Computed values

Within PBE, LaNi3Pb2 intermetallic (P6/mmm) is found to have a mean atomic volume of 20.3 Å3/atom.
Within PBE, TiMo intermetallic (Cmme) is found to have a computed Eg of 0.00 eV.